DFT results

Task: estimate the r²SCAN result for tetragonal Hf2TiAu (P4/mmm).
Answer: unscreened plasma energy of free electrons 3.31 eV, least unscreened plasma energy over polarisations 2.76 eV, lowest plasmon 14.44 eV, plasmonic quality −ε1/ε2 at 633 nm 0.34, sunlight absorbed by an opaque piece 39 % and daylight through a 10 nm film 20 %

Q: What does r²SCAN give for monoclinic Ba2AlGe (P21/m)?
A: The elastic constant (C11) is 44.7 GPa, the elastic constant (C12) is 12.8 GPa, the elastic constant (C13) is 18.0 GPa, the elastic constant (C22) is 66.0 GPa, the elastic constant (C23) is 15.1 GPa and the elastic constant (C33) is 54.2 GPa.

Q: What does r2SCAN+rVV10 give for monoclinic SrGaBrCl2 (P21/m)?
A: The energy above hull is 146 meV/atom, the cohesive energy is 3.68 eV/atom and the density is 3.15 g/cm³.

Q: What does r²SCAN give for orthorhombic La3CuAg3 (Imm2)?
A: The resistivity times mean free path along worst axis is 24.5 ×10⁻¹⁶ Ω m² and the spin polarisation of current is -20 %.

Q: What does r²SCAN give for rhombohedral Ba2LaMg9 (R-3m)?
A: The bulk modulus is 29 GPa.

Task: estimate the r2SCAN+rVV10 result for rhombohedral TlInICl (R3m).
Answer: energy above hull 86 meV/atom, cohesive energy 2.73 eV/atom, density 5.53 g/cm³ and formation energy with spin-orbit coupling -0.743 eV/atom

Task: estimate the r2SCAN+rVV10 shifted to the HSE06 gap result for Ba3Al2Te6 (C2/c).
Answer: refractive index at long wavelengths 2.51, electronic permittivity 6.32, refractive index at 589 nm 2.73, birefringence at long wavelengths 0.068, birefringence at 589 nm 0.083 and onset of direct absorption at 1 per μm 2.90 eV

Q: What does r²SCAN give for orthorhombic Hf2Co2Cu (Immm)?
A: The log moment slope with log volume is 2.98 and the hydrostatic bulk modulus is 162 GPa.